First-principles data

| Crystal | Symmetry | Case | Functional | Incompressibility [GPa] |
|---|---|---|---|---|
| Mg₃HgZn₃O₇ | R3m | - | SevenNet-0 (machine-learned potential) | 114 |
| Cs2Au2HfSe4 | C222 | - | PET-OMat-S (machine-learned potential) | 22 |
| Li₂CdGeSe₂Te₂ | Fmm2 | - | SevenNet-0 (machine-learned potential) | 27 |
| YTi₂Co₃ | P4/mmm | - | MACE-MPA-0 (machine-learned potential) | 125 |
| KRb₂Ag₃BiSb | R3m | - | r2SCAN | 19 |
| Pt2Tl3 | P-3m1 | - | PET-OMat-S (machine-learned potential) | 78 |
| Ta₂P₂SO | P1̄ | - | MACE-MPA-0 (machine-learned potential) | 136 |
| Sr3NbN3 | Cmcm | - | r2SCAN | 73 |
| COSe | R3m | in the COS lattice | r²SCAN+D3(BJ) | 13 |
| MgIn2SnN4 | Pmm2 | - | PET-MAD-S 1.6 (machine-learned potential) | 143 |
| BaSbO₃ | Pm3̄m | 2 GPa | LDA | 148 |
| RhPt₅ | P4/mmm | - | PET-OMat-S (machine-learned potential) | 239 |
| Sb2InSn | P4/mmm | - | PET-OMAD-S (machine-learned potential) | 54 |
| Ca₃Ag₄In₂ | C2/m | - | SevenNet-l3i5 (machine-learned potential) | 45 |
| CuH₄WNTe₄ | I4̄ | - | rev-vdW-DF2 | 20 |
| Hg₆SSe₂Te₃ | Pmm2 | - | PET-OMAD-S (machine-learned potential) | 45 |